We ran rev-vdW-DF2 on the band of the rock of CH3 bonded to Si (mixed with the antisymmetric Si-C stretch of CH3 bonded to Si; the 2nd highest in wavenumber of 3 such; 2 modes per cell) at the reacting site after the step SiMe3(NMe2) → SiMe3* + NMe2* on bare Au(111) (1.2 nm² cell) (remark: such values missed their lab check in r2SCAN+rVV10; the real surface's full reconstruction is left out; the product may have lower forms) and found that its harmonic wavenumber (intensity-weighted mean) is 728 cm-1.

When the P_Si–Ti_Hf complex in hafnon (hafnium orthosilicate) (charge -1, spin 1, about Cs symmetry, nucleus: O with 1 Si at 1.60 Å, 1 Hf at 2.12 Å and 1 Ti at 2.13 Å, 2.13 Å from the atom with the most spin) is calculated with DD-PBE0 on HSE06 geometries, the isotropic ¹⁷O hyperfine coupling a is 5.28 MHz, the axial ¹⁷O hyperfine coupling b (A∥ = a + 2b) is -0.17 MHz, the quadrupole coupling eQVzz/h of ¹⁷O is -2.93 MHz and the net spin on the atom (in its Voronoi cell) is 0.042 electrons.

When N diffusion along the coincidence interface of Cu(111) with N-terminated TiN(111) (periodic interface cell with 4:3 surface cells, 30° between the lattices, TiN strain -2.4% × -2.4%) is calculated with r²SCAN (remark: this method missed its lab check; an idealized interface), the migration barrier of the interstitial N (along [-101]) is 1.02 eV and the migration barrier of the interstitial N (along [1-21]) is 1.02 eV.

We ran r²SCAN on a Ga atom (bonded to 5 O; 2.47 Å from the defect) at an O vacancy holding two H (charge +2; as one H on metal and a hydroxyl; the missing O was bonded to 1 In and 2 Ga; nearest metals Ga at 1.8 Å, In at 2.2 Å, Ga at 2.5 Å, Ga at 3.4 Å and Ga at 3.8 Å) in amorphous In-Ga-Zn oxide (In:Ga:Zn = 2:3:1) (remark: not checked against measurements; a learned potential made the glass; without the cell's charged background, about 0.2 eV higher per unit of positive charge; with the core hole its sign may differ) and found that its initial-state Ga 1s binding-energy shift (relative to its element's mean in the defect-free film) is 0.13 eV and its initial-state Ga 1s binding-energy shift (relative to the same atom without the defect) is 0.53 eV.

We ran rev-vdW-DF2 on an ordered monolayer of the sulfonic acid C8H18O3S (R-SO3H → RSO3* + H*, R = octyl, H* on a surface anion) on bare tetragonal SrTiO3(001), TiO2-ended (molecular coverage 4.95 nm⁻², 3 per periodic cell) (remark: this kind of calculation missed its lab check) and found that its monolayer thickness (from the uncoated surface's top atom to the molecules', not counting H) is 12.1 Å.

When gaseous Re(C2H5)Cl4 is calculated with r2SCAN-D4//ωB97X-V (remark: the singlet is spin-contaminated, so the true gap may be twice this; strong spin-orbit coupling is left out), the energy of the singlet relative to the triplet is 34.6 kJ/mol.

When aqueous Si-N scission with H2PO4⁻ as the etching species (Si(CH3)(OH)2-NHSiH3 cluster for SiCN) (1 M etchant, 3 more waters treated explicitly, associative channel) is calculated with LC-ωPBE-D3(BJ)/SMD//B3LYP-D4 (remark: this method missed its lab check; ωB97M-V's Si-N barriers are far below those from measured etch rates), the Gibbs energy barrier at 25 °C (largest rise from the reactants or any minimum reached first) is 65.3 kJ/mol and the log10 of the Eyring rate per bond in s⁻¹ (25 °C, 1 mol/L of etchant) is 1.4.

When the As_N–Fe_Ga complex in wurtzite gallium(III) nitride (charge +2, spin 5/2, about Cs symmetry, nucleus: Ga with 4 N at 1.93 to 1.96 Å, 3.27 Å from the atom with the most spin, mean of 4 alike) is calculated with DD-PBE0 on HSE06 geometries (remark: a state with opposed spins is lower; not HSE06's ground state), the quadrupole coupling eQVzz/h of ⁶⁹Ga is -8.14 MHz and the net spin on the atom (in its Voronoi cell) is 0.011 electrons.

We ran PW6B95-D3(BJ)//ωB97X-D3(BJ) on the product complex of the gas-phase ligand exchange Zn(C2H5)2 + Al(N(CH3)2)3 → Zn(N(CH3)2)(C2H5) + Al(N(CH3)2)2(C2H5) (spin multiplicity 1) (remark: not checked against measurements) and found that its enthalpy at 298 K relative to the separated reactants is -136.4 kJ/mol.

We ran r²SCAN on an O atom (bonded to 3 Ga; 2.99 Å from the defect) at an O vacancy holding one H (charge -1; as H on metal; the missing O was bonded to 3 Ga; nearest metals Ga at 1.5 Å, Ga at 1.7 Å, Ga at 2.0 Å, Ga at 3.1 Å and Ga at 3.3 Å) in a-Ga2O3 (remark: not checked against measurements; a learned potential made the glass; metals trap two of the electrons; without the cell's charged background, about 0.2 eV higher per unit of positive charge; with the core hole its sign may differ) and found that its initial-state O 1s binding-energy shift (relative to its element's mean in the defect-free film) is 0.39 eV and its initial-state O 1s binding-energy shift (relative to the same atom without the defect) is 0.03 eV.

When thermal ALD of Cu on Cu(111) from Cu(hfac)(cod), then CH3CH2I, then H2 (doses: 10 Pa for 2 s then 100 Pa for 10 s then 100 Pa for 10 s, with 5 s purges, cod: 1,5-cyclooctadiene, hfac: hexafluoroacetylacetonate) is calculated with a mean-field microkinetic model on optB88-vdW//rev-vdW-DF2 (worse than guessing on published processes) (remark: this model missed its lab check; the precursor already loosens a ligand as it lands; the model has no sink for the precursor's carbon, so any that stays limits growth; unlimited, CVD-like growth from an endless supply of gas, with solid C favoured), the net Cu growth per cycle (200 °C) is 0.17 atoms/nm².

We ran rev-vdW-DF2 on solid Ni(hfac)2(MeCN)2 (molecular crystal, space group Cmce, 2 formula units per primitive cell) and found that its density is 1.842 g/cm³, its shortest lattice constant is 7.034 Å, its middle lattice constant is 13.840 Å and its longest lattice constant is 20.552 Å.